Q: What does r2SCAN+rVV10 give for RhRb$_2$Cl$_6$ [Fm-3m]?
A: The magnetization M is 0.11 μ_B/atom.

Q: What does r²SCAN give for RhNaGeO$_4$ [P-6]?
A: The magnetization M is 0.00 μ_B/atom.

Task: estimate the PBE result for MnAg$_2$O$_3$ [C2/m].
Answer: magnetization M 0.00 μ_B/atom

Q: What does r²SCAN give for Zn$_2$RaAs$_2$ [I4/mmm]?
A: The magnetization M is 0.00 μ_B/atom.

Task: estimate the PBE result for WC-type CrC [P-6m2].
Answer: magnetization M 0.00 μ_B/atom

Task: estimate the r2SCAN+U result for VCrLiF$_6$ [P312].
Answer: magnetization M 0.00 μ_B/atom

Task: estimate the r2SCAN+rVV10 result for PdCl$_2$ (palladium chloride) [Imma].
Answer: magnetization M 0.00 μ_B/atom

Q: What does PBE give for CaK$_4$Sb$_2$ [R-3m]?
A: The magnetization M is 0.00 μ_B/atom.